1. OsAs2 (space group Pnnm, orthorhombic), with the lattice vectors of FeAs2: PBE G_Hill 149.4 GPa, polycrystalline Young's modulus (Hill) 383.1 GPa, Hill-averaged Poisson ratio 0.282, polycrystalline P-wave velocity 6.325 km/s, transverse sound velocity vt of the polycrystalline aggregate 3.482 km/s
2. Al3GaSe6 (space group R3): MACE-MPA-0 (machine-learned potential) G_Hill 25.38 GPa, polycrystalline Young's modulus (Hill) 67.50 GPa, c11 111.4 GPa, c12 56.62 GPa, c13 36.16 GPa, c33 115.0 GPa